Calculated properties

| Crystal | Symmetry | System | Theory | Result |
|---|---|---|---|---|
| InGa5N6 | R3 | -0.8% biaxial strain in the (11-20) plane | GFN1-xTB (tight binding) | energy relative to the unstrained structure 1.008 meV per atom; average in-plane stress (tensile positive) -1.501 GPa |
| Sc2BiAlO6 | R3 | +2% uniaxial strain along [0001], other dimensions held | SevenNet-0 (machine-learned potential) | energy relative to the unstrained structure 3.020 meV per atom; axial stress under uniaxial loading (tensile positive) 3.924 GPa |
| Sc3AlN4 | Pm | -3% biaxial strain in the (010) plane, other dimensions held | SevenNet-l3i5 (machine-learned potential) | energy relative to the unstrained structure 22.22 meV per atom; average in-plane stress (tensile positive) -10.23 GPa |
| ordered Sb2S1.5Te1.5 | C2/m | biaxially strained by -2% in the (001) plane | PET-OMat-S+D3(BJ) (machine-learned potential) | energy relative to the unstrained structure 3.899 meV per atom; average in-plane stress (tensile positive) -1.125 GPa |
| Rb2Zn3GeAs4 | C222 | +1% biaxial strain in the (001) plane | PBEsol | energy relative to the unstrained structure 0.503 meV per atom; average in-plane stress (tensile positive) 0.421 GPa |
| BaCl2 | Pnma | -1.5% biaxial strain in the (100) plane | MACE-MPA-0 (machine-learned potential) | energy relative to the unstrained structure 2.121 meV per atom; average in-plane stress (tensile positive) -0.757 GPa |
| Ce-Pt-Cd-Pb compound Ce2Pt2CdPb | Cm | +4.5% biaxial strain parallel to (001), zero out-of-plane strain | MACE-MPA-0 (machine-learned potential) | energy relative to the unstrained structure 39.80 meV per atom; average in-plane stress (tensile positive) 4.971 GPa |
| NiAs2 | C2/c | +3% uniaxial strain along [001] | PBEsol | energy relative to the unstrained structure 12.20 meV per atom; axial stress under uniaxial loading (tensile positive) 7.531 GPa |
| ordered Sn0.25Si0.25Ge0.5 | R3m | biaxially strained by -3% in the (0001) plane | GFN1-xTB (tight binding) | energy relative to the unstrained structure 18.34 meV per atom; average in-plane stress (tensile positive) -3.689 GPa |
| ordered BaS0.5Te0.5 | R-3m | +1.5% biaxial strain parallel to (0001), zero out-of-plane strain | PET-OMAD-S+D3(BJ) (machine-learned potential) | energy relative to the unstrained structure 4.316 meV per atom; average in-plane stress (tensile positive) 1.271 GPa |
| ordered GaTe0.25Se0.75 | P-3m1 | +4.5% shear deformation between [11-20] and [0001] | r²SCAN+D3(BJ) | energy relative to the unstrained structure 1.373 meV per atom; stress in shear 0.347 GPa |
| Bi2Te2Se | - | two-dimensional structure, isotropic in-plane strain of +2% | PBEsol | energy relative to the unstrained structure 5.767 meV per atom; mean normal membrane stress (tension positive) 1.438 N/m |